First-principles data

- PbVCSn [Pmm2, no. 25]: PBE+D3(BJ) (remark: doubtful) mean Fermi velocity 3.047 10⁵ m/s